Calculated properties

Task: estimate the r²SCAN result for tetragonal TaBAsO in P4/nmm, no. 129 (constrained to the VBAsO lattice).
Answer: average distance from each atom to its closest neighbor 2.337 angstrom and mean distance between the tantalum site and the 4 closest atoms 2.176 angstrom

Task: estimate the PBEsol+DMFT result for ReVS2Se2 in P-6m2 (on the lattice of ZrVS2Se2).
Answer: largest long-lived d-shell local moment in the paramagnetic state 0.823 μB, maximum equal-time d-shell moment 1.964 μB and QP mass enhancement 1.519

Task: estimate the r²SCAN result for rhombohedral HgZn3S3Te in R3m, no. 160 (+1.6% isotropic strain within the (0001) plane).
Answer: length of lattice vector a 4.045 angstrom, c 39.89 angstrom, density ρ 5.470 g cm⁻³, average distance from each atom to its closest neighbor 2.418 angstrom, shortest Zn–X distance (X in the first shell) 2.333 angstrom and longest Zn bond length in the first coordination shell 2.640 angstrom

Task: estimate the TM result for tetragonal Mn-Au compound Mn2Au3 in I4/mmm, no. 139 (+3% isotropic strain within the (001) plane).
Answer: D(E) averaged from about 0.2 eV below to about 0.2 eV above EF 0.394 states/eV per atom, spin polarization around the Fermi energy -21.71 % and largest atomic spin magnetic moment 3.923 μB

Q: What does LAK give for NiIrSn8 in C222 (remark: doubtful: it includes the strain energy of another functional's geometry)?
A: The ΔEf is 0.08 eV per atom.

Q: What does r²SCAN give for trigonal Mn2Ga2Si (manganese gallium silicide) in P-3m1, no. 164 (-2% isotropic strain within the (0001) plane)?
A: The calculated bandgap is 0.00 eV.

Task: estimate the SevenNet-l3i5+D3(BJ) (machine-learned potential) result for SnTeS4 in P-1.
Answer: cell volume per atom 23.5 Å³/atom

Q: What does LDA give for C5FeO5 in C2/c?
A: The me* is 5.03 mₑ.

Task: estimate the PBEsol result for orthorhombic La2Rh2PdGe3 (lanthanum rhodium palladium germanide) in Amm2, no. 38.
Answer: D(E) averaged from about 0.2 eV below to about 0.2 eV above EF 0.501 states/eV per atom

Task: estimate the SCAN result for VCd3 in Pm-3m (remark: not the ground state).
Answer: net spin moment 0.77 μB per atom

Q: What does r2SCAN-L give for C54 titanium digermanide in Fddd, no. 70?
A: The D(E) averaged from about 0.2 eV below to about 0.2 eV above EF is 0.357 states/eV per atom.

Q: What does rMS-RPBEl give for monoclinic Hf-Co compound Hf2Co7 in C2/m, no. 12 (remark: doubtful: it includes the strain energy of another functional's geometry)?
A: The ΔEf is -0.26 eV per atom.